DFT results

According to r²SCAN, a Zn atom (bonded to 4 O at 1.92 to 2.07 Å) in amorphous InGaZnO4 (defect-free, quenched sample 5) (remark: such values missed their lab check; a learned potential made the glass) has a quadrupole coupling C_Q of ⁶⁷Zn of -16.1 MHz and a field-gradient asymmetry η of 0.63.